First-principles data

## Ge [Fd-3m], in tension along [110], other stresses relaxed
DFT-r2SCAN results
bond length d of the most stretched Ge–Ge pair at a tensile strain of 12.5%: 2.592 Å
bond length d of the most stretched Ge–Ge pair at a tensile strain of 15%: 2.619 Å
bond length d of the most stretched Ge–Ge pair at a tensile strain of 17.5%: 2.645 Å
bond length d of the most stretched Ge–Ge pair at a tensile strain of 20%: 2.666 Å
bond length d of the most stretched Ge–Ge pair at a tensile strain of 22.5%: 2.690 Å
bond length d of the most stretched Ge–Ge pair at a tensile strain of 25%: 2.712 Å